Calculated properties

When the reaction O-H* + (O)2SiH(NMe2)* → (O)3SiH* + HNMe2 (later ligand exchange; following O-H* + SiH(NMe2)3 → O-SiH(NMe2)2* + HNMe2 and then O-H* + O-SiH(NMe2)2* → (O)2SiH(NMe2)* + HNMe2; the grafted Si is bonded to two O of the surface) on amorphous SiO2 with a surface OH concentration of 4.1 per nm² (1.45 nm² cell) is calculated with ωB97M-V//r²SCAN+rVV10 with a CCSD(T) cluster correction (remark: r2SCAN+rVV10 missed its lab check on barriers; may be largely strain; one patch of a glass that a learned potential made; the path ends above the lowest product, and the step's own rise may be far lower), the overall barrier (largest rise from any state to a later one, desorption included) is 1.74 eV. We ran rev-vdW-DF2//r²SCAN+rVV10 on the ligand transfer F* + HCl → Cl* + HF, which hands Cl to a top Sc atom (originally bonded to 5 F) on ScF3(100) at its fivefold site (1.62 nm² cell) (remark: r2SCAN+rVV10 missed its lab check on barriers; a barrierless path may exist; a higher saddle may lie on the way; a lower path may exist; a more strongly bound state lies off this path; the saddle covers only a later part of the step; the saddle may be that of another motion) and found that its overall barrier (largest rise from any state to a later one, desorption included) is 0.96 eV. We ran HSE06-D3(BJ)//r²SCAN+rVV10 on the reaction O-H* + Hf(NMe2)4 → O-Hf(NMe2)3* + HNMe2 (first ligand exchange) on monoclinic HfO2(-111) bearing 2.3 terminal OH, 2.3 bridging OH and 2.3 H2O per nm² (hydroxylated) (1.31 nm² cell) (remark: r2SCAN+rVV10 missed its lab check on barriers; a barrierless path may exist; the path ends above the lowest product, and the step's own rise may be far lower) and found that its overall barrier (largest rise from any state to a later one, desorption included) is 0.44 eV. We ran RPBE on rescaled rev-vdW-DF2 geometries on diffusion of subsurface O toward the Ru(10-10) surface (the most weakly bound atom of an adsorbed layer of 14.4 O atoms/nm² (10 per cell), with the others left on the surface, from its most stable site up to 2.15 Å deep to that on the surface) (remark: not checked against measurements) and found that its overall barrier (without zero-point energy) is 0.80 eV. When inward diffusion of P at the Si-terminated ZrSi2(021) surface (axes c < a < b, 1.6 P atoms/nm², from its most stable site on the surface to that up to 2.58 Å deep) is calculated with BEEF-vdW on rescaled rev-vdW-DF2 geometries (remark: not checked against measurements; the saddle leads to a state with a displaced host atom), the overall barrier (without zero-point energy) is 4.07 eV. When the ligand transfer F* + Al(C2H5)3 → C2H5* + AlF(C2H5)2, which hands C2H5 to a top Zr atom (originally bonded to 6 F) on (-111) surface of β-ZrF4 (1.80 nm² cell) is calculated with HSE06-D3(BJ)//r²SCAN+rVV10 (remark: r2SCAN+rVV10 missed its lab check on barriers; a higher saddle may lie on the way; a lower path may exist; a more strongly bound state lies off this path), the overall barrier (largest rise from any state to a later one, desorption included) is 1.15 eV. We ran BEEF-vdW on rescaled rev-vdW-DF2 geometries on outward diffusion of H at the Ti(0001) surface (1.9 H atoms/nm², from its most stable site up to 2.15 Å deep to that on the surface) (remark: the same calculation in rev-vdW-DF2 missed its lab check; magnetic, but relaxed without spin) and found that its overall barrier (without zero-point energy) is 0.35 eV. We ran r²SCAN+rVV10 on rescaled rev-vdW-DF2 geometries on diffusion of O toward the bulk at the Si/Ti-terminated TiSi(210) surface (axes b < c < a, 1.0 O atoms/nm², from its most stable site on the surface to that up to 2.15 Å deep) (remark: not checked against measurements) and found that its overall barrier (without zero-point energy) is 2.13 eV. We ran rev-vdW-DF2//r²SCAN+rVV10 on the etch step *Ga + *OH + HBr(g) → *Ga-Br + H2O(g) (HBr turning OH into H2O) on GaN(0001), with OH on three in four of the top Ga atoms and H2O on the rest (1.05 nm² cell) (remark: not checked against measurements; a better way to the gas may need less; a higher saddle may lie on the way; other bonds change too; the polar slab has an unscreened field; the saddle covers only a later part of the step; the saddle may be that of another motion; the surface is metastable, as it has a lower form) and found that its overall barrier (largest rise from any state to a later one, desorption included) is 0.36 eV. When inward diffusion of P at the Co/Si-terminated CoSi2(110) surface (1.2 P atoms/nm², from its most stable site on the surface to that up to 2.15 Å deep) is calculated with rev-vdW-DF2 (remark: not checked against measurements; the saddle leads to a state with a displaced host atom), the overall barrier (without zero-point energy) is 3.40 eV, the zero-point correction to the barrier is -0.01 eV and the rate prefactor (300 °C) is 3.6e+12 s⁻¹. When outward diffusion of H at the Mo/Si-terminated tetragonal MoSi2(110) surface (1.9 H atoms/nm², from its most stable site up to 2.15 Å deep to that on the surface) is calculated with rev-vdW-DF2 (remark: not checked against measurements), the overall barrier (without zero-point energy) is 0.21 eV, the zero-point correction to the barrier is -0.03 eV and the rate prefactor (300 °C) is 9.5e+12 s⁻¹. When the ligand transfer F* + AlH(CH3)2 → H* + AlF(CH3)2, which hands H to a top Al atom (originally bonded to 5 F) on glassy AlF3 (1.39 nm² cell) is calculated with ωB97M-V//r²SCAN+rVV10 (remark: r2SCAN+rVV10 missed its lab check on barriers; a higher saddle may lie on the way; a more strongly bound state lies off this path; one site of one small amorphous model; the barrier may be largely the molecule's release from another site), the overall barrier (largest rise from any state to a later one, desorption included) is 1.72 eV. When inward transport of atomic nitrogen at the PtSi (011) facet terminated by silicon (axes b < a < c, 1.3 N atoms/nm², from its most stable site up to 2.37 Å deep to that 2.37 to 4.73 Å deep) is calculated with BEEF-vdW on rescaled rev-vdW-DF2 geometries (remark: not checked against measurements; a whole plane shifted sideways, so it may depend on the slab's size), the overall barrier (without zero-point energy) is 1.33 eV. When the etch step *Al + *OH + HF(g) + H2O(g) → *Al-F + H2O(g) + H2O(g) (HF turning OH into H2O, with H2O as the proton's relay) on hydroxyl-terminated α-Al2O3(0001) with 15.3 bridging OH groups per nm² (1.37 nm² cell) is calculated with RPBE//r²SCAN+rVV10 (remark: not checked against measurements; a better way to the gas may need less; a lower path may exist; a surface atom is also pulled from its site), the overall barrier (largest rise from any state to a later one, desorption included) is 1.86 eV. We ran rev-vdW-DF2//r²SCAN+rVV10 on the etch step *AlF + *N + HF(g) + H2O(g) → *AlF-F + *N-H + H2O(g), where F is shared with Al (HF splitting its H-F bond over AlF and N, with H2O as the proton's relay) on F/H-terminated AlN(10-10) (one F per surface Al, one H per surface N) (0.93 nm² cell) (remark: not checked against measurements; a better way to the gas may need less) and found that its overall barrier (largest rise from any state to a later one, desorption included) is 2.64 eV. When diffusion of subsurface H toward the Cu(100) surface (the most weakly bound atom of an adsorbed layer of 10.2 H atoms/nm² (6 per cell), with the others left on the surface, from its most stable site up to 2.15 Å deep to that on the surface) is calculated with rev-vdW-DF2 (remark: not checked against measurements; a host atom moved far off its site; metastable, as a structure with another adatom moved lies lower; the saddle leads to a state with another adatom moved), the overall barrier (without zero-point energy) is 0.00 eV. We ran HSE06-D3(BJ)//r²SCAN+rVV10 on the reaction O-GaCl2* + H2O → O-GaCl(OH)* + HCl (co-reactant's ligand exchange; following O-H* + GaCl3 → O-GaCl2* + HCl; the grafted Ga is bonded to one O and one OH of the surface) on hydroxylated (0001) surface of wurtzite-type ZnO, bearing 5.6 bridging OH groups per square nanometre (1.08 nm² cell) (remark: r2SCAN+rVV10 missed its lab check on barriers; the barrier may be largely the molecule's release from another site; the path ends above the lowest product, and the step's own rise may be far lower; the polar slab has an unscreened field; the products lie above the transition state; the reference surface relaxed to a lower form; the saddle covers only part of the step) and found that its overall barrier (largest rise from any state to a later one, desorption included) is 3.18 eV. When outward migration of C at the C54-phase TiSi2(131) surface with mixed Si/Ti termination (axes a < b < c, 1.4 C atoms/nm², from its most stable site 2.15 to 4.3 Å deep to that up to 2.15 Å deep) is calculated with rev-vdW-DF2 (remark: not checked against measurements), the overall barrier (without zero-point energy) is 0.63 eV, the zero-point correction to the barrier is -0.03 eV and the rate prefactor (300 °C) is 8.5e+12 s⁻¹. We ran rev-vdW-DF2//r²SCAN+rVV10 on the etch step *MoI + *I → MoI2(g) (the Mo is an adatom, and takes I from the terrace) on I-covered Mo(110) (0.9 I atoms per nm² on the terrace) (1.12 nm² cell) (remark: not checked against measurements; a higher saddle may lie on the way; the open-shell product is less sure) and found that its overall barrier (largest rise from any state to a later one, desorption included) is 7.06 eV. We ran RPBE//r²SCAN+rVV10 on the reaction O-H* + Ga(NMe2)3 → O-Ga(NMe2)2* + HNMe2 (first ligand exchange) on hydroxylated rutile-phase SnO2(110) bearing 4.7 terminal and 4.7 bridging OH groups per nm² (1.29 nm² cell) (remark: r2SCAN+rVV10 missed its lab check on barriers; no saddle was found; sensitive to the slab's thickness; the barrier from the intact adsorbed state is unknown; the path ends above the lowest product, and the step's own rise may be far lower) and found that its overall barrier (largest rise from any state to a later one, desorption included) is 0.76 eV. When the etch step (*Si)2(*SiI)SiI → the surface without it + SiI2(g) (SiI2 leaving, with its neighbour's I) on Si(100)-(2×1), with one I on each dimer atom (1.18 nm² cell) is calculated with rev-vdW-DF2//r²SCAN+rVV10 (remark: r2SCAN+rVV10 missed its lab check on barriers; a ligand bridges two atoms, which the equation doesn't show; for the first to leave a perfect terrace; includes the strain of a crowded layer; the saddle may be that of another motion), the overall barrier (largest rise from any state to a later one, desorption included) is 4.38 eV. We ran HSE06-D3(BJ)//r²SCAN+rVV10 with a ωB97M-V cluster correction on the reaction GeH3(g) + H* → GeH4(g) (abstraction by a radical) at a surface Ge atom on H-covered Ge(001)-2×1 (2.56 nm² cell) (remark: r2SCAN+rVV10 missed its lab check on barriers; no saddle was found; the barrier from the intact adsorbed state is unknown) and found that its overall barrier (largest rise from any state to a later one, desorption included) is 0.32 eV. We ran rev-vdW-DF2 on outward diffusion of N at the Si-terminated IrSi(011) surface (axes b < a < c, the most weakly bound atom of an adsorbed layer of 5.1 N atoms/nm² (4 per cell), with the others left on the surface, from its most stable site up to 2.15 Å deep to that on the surface) (remark: not checked against measurements; the layer reconstructs the surface, and other reconstructions may be lower; a whole plane shifted sideways, so it may depend on the slab's size; metastable, as a structure with another adatom moved lies lower; the saddle leads to a state with another adatom moved) and found that its overall barrier (without zero-point energy) is 1.35 eV, its zero-point correction to the barrier is -0.04 eV and its rate prefactor (300 °C) is 9.3e+12 s⁻¹. We ran r²SCAN+rVV10 on the etch step *TiF + *O + HF(g) + H2O(g) → *TiF-F + *O-H + H2O(g) (HF splitting its H-F bond over TiF and O, with H2O as the proton's relay) on fluorinated rutile TiO2(110), with 5.2 terminal F and 5.2 bridging F per nm² (1.15 nm² cell) (remark: not checked against measurements; a better way to the gas may need less; a higher saddle may lie on the way; sensitive to the slab's thickness; the saddle covers only a later part of the step; the surface is metastable, as it has a lower form) and found that its overall barrier (largest rise from any state to a later one, desorption included) is 1.50 eV. When B out-diffusion at Si-terminated NbSi2(10-12) (1.0 B atoms/nm², from its most stable site 2.15 to 4.3 Å deep to that up to 2.15 Å deep) is calculated with rev-vdW-DF2 (remark: not checked against measurements; the saddle leads to a state with a displaced host atom), the overall barrier (without zero-point energy) is 1.38 eV, the zero-point correction to the barrier is -0.05 eV and the rate prefactor (300 °C) is 1.1e+13 s⁻¹. We ran rev-vdW-DF2 on diffusion of subsurface H toward the Pd(111) surface (the most weakly bound atom of an adsorbed layer of 10.1 H atoms/nm² (6 per cell), with the others left on the surface, from its most stable site up to 2.15 Å deep to that on the surface) (remark: not checked against measurements) and found that its overall barrier (without zero-point energy) is 0.06 eV, its zero-point correction to the barrier is 0.07 eV and its rate prefactor (300 °C) is 5.5e+12 s⁻¹. When outward diffusion of F at the Ni/Si-terminated NiSi(111) surface (axes b < a < c, the most weakly bound atom of an adsorbed layer of 10.4 F atoms/nm² (8 per cell), with the others left on the surface, from its most stable site up to 2.15 Å deep to that on the surface) is calculated with r²SCAN+rVV10 on rescaled rev-vdW-DF2 geometries (remark: not checked against measurements; metastable, as a structure with another adatom moved lies lower; the saddle leads to a state with another adatom moved), the overall barrier (without zero-point energy) is 0.26 eV. We ran r²SCAN+rVV10 on the reaction N-H* + Al(NMe2)3 → N-Al(NMe2)2* + HNMe2 (first ligand exchange) on β-Si3N4(0001) with 6.0 NH2 and 6.0 NH per nm² (1.50 nm² cell) (remark: this method missed its lab check on barriers; the path ends above the lowest product, and the step's own rise may be far lower) and found that its overall barrier (largest rise from any state to a later one, desorption included) is 1.62 eV. When inward diffusion of F at the Si-terminated NiSi2(111) surface (the most weakly bound atom of an adsorbed layer of 5.9 F atoms/nm² (3 per cell), with the others left on the surface, from its most stable site up to 2.58 Å deep to that 2.58 to 5.16 Å deep) is calculated with rev-vdW-DF2 (remark: not checked against measurements; a whole plane shifted sideways, so it may depend on the slab's size), the overall barrier (without zero-point energy) is 0.90 eV, the zero-point correction to the barrier is -0.01 eV and the rate prefactor (300 °C) is 3.2e+12 s⁻¹. We ran RPBE//r²SCAN+rVV10 on the ligand transfer Cl* + H(Me2amd) → Me2amd* + HCl (Me2amd = N,N'-dimethylacetamidinate), which hands Me2amd to a top Co atom (originally bonded to 5 Cl) on CoCl2 (10-14) (1.49 nm² cell) (remark: r2SCAN+rVV10 missed its lab check on barriers; a lower path may exist; the product has a lower form; the saddle may be that of another motion) and found that its overall barrier (largest rise from any state to a later one, desorption included) is 1.79 eV. When the ligand transfer F* + Al(CH3)3 → CH3* + AlF(CH3)2, which hands CH3 to a top In atom (originally bonded to 3 O and 3 F; already with 2 CH3 in place of as many F; already 2.7 Å from its original site) on F-terminated bixbyite In2O3(111) (3.4 F nm⁻²) (1.78 nm² cell) is calculated with HSE06-D3(BJ)//r²SCAN+rVV10 (remark: r2SCAN+rVV10 missed its lab check on barriers; a higher saddle may lie on the way; other bonds change too; the reagent may bind far more strongly at the surface's O), the overall barrier (largest rise from any state to a later one, desorption included) is 2.85 eV. We ran HSE06-D3(BJ)//r²SCAN+rVV10 on the ligand transfer F* + BCl3 → Cl* + BFCl2, which hands Cl to a top Hf atom (originally bonded to 6 F) on glassy HfOF2 (1.39 nm² cell) (remark: r2SCAN+rVV10 missed its lab check on barriers; a lower path may exist; a more strongly bound state lies off this path; one site of one small amorphous model; the barrier may be largely the molecule's release from another site) and found that its overall barrier (largest rise from any state to a later one, desorption included) is 0.60 eV.